Simulation summary

| compound | symmetry | case | method | result |
|---|---|---|---|---|
| C6Cl2N2S4 | P21/c | at 2 GPa | rVV10 | electron effective mass m* 1.12 m0 |
| rhombohedral Hg2Cd2MgS5 | No. 160 | at 4 GPa | r2SCAN meta-GGA | volume change -5.699 % |